formula & symmetry & case & method & result \\
\hline
InGaPSb & Pm & -1.5% biaxial strain in the (001) plane & DFT-PBE & distance from Ga to its farthest first-shell neighbor 2.668 Å; out-of-plane strain normal to (001) 1.065 % \\
ordered ScAl$_{0.5}$Ga$_{0.5}$O$_{3}$ & No. 8 & -2.4% isotropic strain within the (010) plane & DFT-PBE & distance from Ga to its farthest first-shell neighbor 1.919 Å; out-of-plane strain normal to (010) 1.394 % \\
ScGaAlN$_{3}$ & No. 44 & - & DFT-PBE & distance from Ga to its farthest first-shell neighbor 2.212 Å \\
ordered Ga$_{1.5}$Al$_{0.5}$O$_{3}$ & No. 8 & -1.6% isotropic strain within the (100) plane & DFT-PBE & distance from Ga to its farthest first-shell neighbor 2.107 Å; out-of-plane strain normal to (100) 1.910 % \\
Ga2PAs & Cm & -1.6% uniaxial strain along [001] & DFT-PBEsol & distance from Ga to its farthest first-shell neighbor 2.444 Å; avg. transverse strain ε$_{T}$ 0.448 % \\
Ga$_{5}$AlP$_{6}$ & No. 8 & +1.5% isotropic strain within the (001) plane & DFT-PBEsol & distance from Ga to its farthest first-shell neighbor 2.382 Å; out-of-plane strain normal to (001) -1.111 % \\
ZnGaAlO$_{4}$ & No. 74 & -2.4% isotropic strain within the (001) plane & DFT-PBEsol & distance from Ga to its farthest first-shell neighbor 2.023 Å; out-of-plane strain normal to (001) 2.713 % \\
CsGaTe2 & C2/c & -2% biaxial strain in the (010) plane & DFT-PBEsol & distance from Ga to its farthest first-shell neighbor 2.645 Å; out-of-plane strain normal to (010) 2.024 % \\
InBiGaAlSb$_{4}$ & No. 39 & -3% isotropic strain within the (100) plane & DFT (r2SCAN) & distance from Ga to its farthest first-shell neighbor 2.716 Å; out-of-plane strain normal to (100) 3.861 % \\
ordered In$_{0.5}$Ga$_{0.5}$Se & No. 23 & under uniaxial strain of -0.5% in the [010] direction & DFT-PBEsol & distance from Ga to its farthest first-shell neighbor 3.376 Å; avg. transverse strain ε$_{T}$ 0.113 % \\
In2Ga2SeTe3 & Pmm2 & - & DFT (r2SCAN) & distance from Ga to its farthest first-shell neighbor 3.047 Å \\
GaAl$_{2}$Sb$_{2}$As & No. 44 & - & DFT (r2SCAN) & distance from Ga to its farthest first-shell neighbor 2.651 Å \\